Computed values

| crystal | symmetry | case | theory | mean distance to the nearest neighbour [Å] | distance between the film's outermost nuclei [Å] | shortest distance between two atoms [Å] |
|---|---|---|---|---|---|---|
| FeNi(11-20) surface | R-3m | 8.8-Å-thick slab | DFT-PBE | 2.443 | 7.485 | 2.407 |
| pilsenite (Bi4Te3) | R-3m | (11-20) surface, 11.1 Å film | DFT-PBE | 3.028 | 8.971 | 2.934 |
| manganese phosphide(100) surface | Pnma | 5.1-Å-thick slab | DFT-PBEsol | 2.272 | 4.448 | 2.259 |
| Zn5S2Se2Te(100) surface | I-4m2 | 8.1-Å-thick slab | DFT-PBE | 2.395 | 6.858 | 2.300 |